First-principles data

1. [Ru(C₆H₁₅NO₃)(H₂O)₃]3+ (solvent: water), octahedral, doublet, ligand bound by 2 alcohol OH and 1 amine N, protonated at alcohol O and coordinated alcohol O ×2; ligand, in any protonation state: triethanolamine: B3LYP-D4/C-PCM with 12 explicit outer waters mean bond length from Ru to the ligand's alcohol OH 2.002 Å, mean coordination bond length ⟨Ru–N(amine)⟩ 2.140 angstrom, average Ru–OH₂ bond length 2.079 angstrom, number of solute–outer water hydrogen bonds with the solute as donor 7, total number of HBs accepted from the outer solvating waters 1
2. [Ru(C₂H₆O₂)(H₂O)₄]3+ (solvent: water), octahedral, doublet, ligand bound by 2 alcohol OH, protonated at coordinated alcohol O ×2; ligand, in any protonation state: ethylene glycol: B3LYP-D4/C-PCM with 12 explicit outer waters mean bond length from Ru to the ligand's alcohol OH 2.055 Å, average Ru–OH₂ bond length 2.052 angstrom, number of solute–outer water hydrogen bonds with the solute as donor 10, total number of HBs accepted from the outer solvating waters 2